Simulation summary

[RPBE] single In adatom at an A step (with a square microfacet) of Ni(111): d_NN(Ni) at the step foot = 2.65 angstrom, q_Bader at the step foot = 0.39 e, absolute Hirshfeld spin magnetic moment at the base of the step = 0.08 μB